Simulation summary

B_{Ga}-Sn_{Ga} in zinc blende gallium arsenide (F-43m, no. 216) (defect charge of +1) was studied in r2SCAN, where its Bader charge of As (one atom 4.4 Å from the defect's centre) equals -0.66 e, its Bader charge of Ga (mean over 4 atoms 5.2 Å from the defect's centre) equals 0.66 e and its Bader charge of Ga (one atom 5.9 Å from the defect's centre) equals 0.66 e.
H_{i}-H_{i} in cubic aluminum arsenide (charge 0, atom: As with 4 Al at 2.46 to 2.49 Å, 2.5 Å from the defect) was studied in r2SCAN, where its Bader charge of As (ground state) equals -1.96 e and its change in the Bader charge of As (from the perfect crystal) equals 0.03 e.
Within r2SCAN, the point defect Hg_{Ga} in CuAu-I ordered In0.5Ga0.5As (P-4m2, no. 115) (net charge -1 e, In/Ga ordering on alternate (001) planes, unlike the near-random real alloy) is found to have a Bader charge of As (mean over 4 atoms 2.6 Å from the defect's centre) of -0.60 e, a Bader charge of In (mean over 8 atoms 4.2 Å from the defect's centre) of 0.70 e and a Bader charge of Ga (mean over 4 atoms 4.2 Å from the defect's centre) of 0.68 e.
Within r²SCAN on r²SCAN+rVV10 geometries, an As atom (bonded to 3 H, and to Hf of the surface) of intact adsorbed AsH3 on aminated (001)-oriented monoclinic HfO2 with surface densities of 3.8 nm⁻² for bridging NH2 and 3.8 nm⁻² for bridging OH (adsorption density 0.95 nm⁻²) (remark: the surface is metastable, as it has a lower form) is found to have a Bader charge of As (ground state) of 0.72 e, a Bader charge of As (with the core hole, counting its charge) of 0.57 e and an adsorbate's gain of Bader electrons with the core hole (which overstates the charge transfer) of 0.19.